Zn substituting for Ga in In2GaP3 in P21 (1 in 4) was studied in r²SCAN+D3(BJ)-ATM, where its ΔE_sub equals 1.0 eV.

Within GGA-PBEsol, the (001) surface of RuGeSi in P4/nmm (10.7 Å film) (remark: doubtful) is found to have a work function of 4.7 eV.

Within rMS-RPBEl, orthorhombic PtAg2Cu3(110) surface in Pmmm, No. 47 (film 4.4 angstroms in thickness) (remark: doubtful) is found to have an average DOS within approximately ±0.2 eV of the Fermi level of 0.343 states/eV per atom.

Within r2SCAN meta-GGA, a neutral N monovacancy in orthorhombic GaBNP in Pmc2_1, No. 26 (32 atoms/cell) is found to have a largest displacement magnitude among host-lattice atoms of 0.573 Å.

cubic CrCu3Se4 in P-43m, No. 215 was studied in r²SCAN+rVV10, where its average DOS within approximately ±0.4 eV of the Fermi level equals 0.396 states/eV per atom, its spin polarisation of the electronic states near the Fermi level equals 56.57 % and its largest atomic spin magnetic moment equals 1.840 μ_B.

A neutral Pd monovacancy in orthorhombic Ca2Pd2Cu in Immm, No. 71 (30 atoms/cell) was studied in MS-PBEl, where its average DOS within approximately ±0.4 eV of the Fermi level equals 0.367 states/eV per atom.

The (10-10) surface of layered LiMoO2 in R-3m (4.0 Å film) was studied in r2SCAN meta-GGA, where its average DOS within approximately ±0.2 eV of the Fermi level equals 0.227 states/eV per atom.

Within r²SCAN+D3(BJ), Cl substituting for S (site 1 of 3) in Sc2Sb2S3Se3 in R3m (1 in 12) is found to have a ΔE_sub of 0.1 eV.

Within HSE06 hybrid DFT, a (010) film of InPd4Sb3 (about 11 Å thick (on the ordered crystal's own axes), with P for the outermost Sb) is found to have an average DOS within approximately ±0.2 eV of the Fermi level of 0.302 states/eV per atom.

Within r2SCAN meta-GGA, tetragonal HfCuGe2(100) surface in P4/nmm, No. 129 (film 7.5 angstroms in thickness) is found to have an average DOS within approximately ±0.2 eV of the Fermi level of 0.573 states/eV per atom.

A substitutional Nb impurity at the Te site in orthorhombic Ag2TeSe4 in Pbam, No. 55 (1 out of 4) was studied in r²SCAN+rVV10 (remark: doubtful: it includes the strain energy of another functional's geometry), where its ΔE_sub equals -2.7 eV.

orthorhombic Ge3C in Imm2, No. 44 was studied in AM05, where its average DOS within approximately ±0.4 eV of the Fermi level equals 0.094 states/eV per atom.

A substitutional Co impurity at the Ni site in tetragonal IrRhNi2Al4 in P4/mmm, No. 123 (1 out of 8) was studied in GGA-PBEsol, where its average DOS within approximately ±0.4 eV of the Fermi level equals 0.411 states/eV per atom.

Within HSE06+D3(BJ), Ga substituting for Pt (next to 3 Se and 3 Te) in Pt5Se6Te4 in P-3m1 (1 in 20) (remark: doubtful: it includes the strain energy of another functional's geometry) is found to have a ΔE_sub of -0.2 eV.

Within rVV10, trigonal TaTi2SnSe8 in P3m1, No. 156 is found to have an average DOS within approximately ±0.4 eV of the Fermi level of 0.420 states/eV per atom.

Within DFT-LDA, an atomically thin sheet of monoclinic SbAsO3 in P2_1/c, No. 14 (1-layer-thick film) is found to have an IP of 6.2 eV.

A substitutional Ca impurity at the La site in tetragonal LaVNiP2 in I-4m2, No. 119 (1 out of 5) was studied in HSE06 hybrid DFT, where its average DOS within approximately ±0.4 eV of the Fermi level equals 0.203 states/eV per atom, its spin polarisation of the electronic states near the Fermi level equals 70.54 %, its total spin moment ms of the cell equals 8.897 μ_B and its largest atomic spin magnetic moment equals 1.802 μ_B.

Within r2SCAN meta-GGA, triclinic ordered Zn0.5Hg0.5Se0.25Te0.5S0.25 in P1, No. 1 (remark: doubtful: it includes the strain energy of another functional's geometry) is found to have a mixing energy relative to Zn4SeTe2S and Hg4SeTe2S in the Cm structure of 5.975 meV atom⁻¹.

Within GGA-PBEsol, tetragonal AlB2As3(100) surface in I-4m2, No. 119 (film 3.5 angstroms in thickness) is found to have an IP of 4.5 eV.

Within TASK, monoclinic AlBiS2(110) surface in P2/c, No. 13 (film 9.6 angstroms in thickness) is found to have an IP of 5.4 eV.

Within GGA-PBEsol, trigonal KCaSbI6(11-20) surface in P312, No. 149 (film 3.9 angstroms in thickness) is found to have an electron affinity of 4.2 eV.

Within GGA-PBEsol, a substitutional Pb impurity at the Ge site in L12 Ni3Ge (1 out of 8) is found to have a ΔE_sub of 2.2 eV.

Within GGA-PBEsol, a substitutional Pd impurity at the Ir site (next to 4 Ir, 6 Ta and 2 W) in orthorhombic Ta3WIr4 in Pmmm, No. 47 (1 out of 16) is found to have a ΔE_sub of 0.5 eV.

Within GGA-PBEsol, cubic NbCo4Ag in F-43m, No. 216 is found to have a volume of 12 Å³ per atom.